DFT results

We ran HSE06 on substitutional Sn on the Y site (Sn_Y) in bixbyite Y2O3 (charge 0, spin 1/2, on the Y site with 6 O at a mean 2.28 Å, about S6 symmetry, nucleus: Y with 6 O at 2.28 to 2.29 Å, 5.3 Å from the atom with the most spin, mean of 6 alike) (remark: this charge is never the stable one; the isotropic part lacks core polarization) and found that its smallest-magnitude principal value of the ⁸⁹Y hyperfine tensor is -1.72 MHz, its ⁸⁹Y hyperfine A-tensor eigenvalue of second-largest magnitude is -1.75 MHz and its yttrium-89 principal hyperfine coupling of greatest magnitude is -1.89 MHz.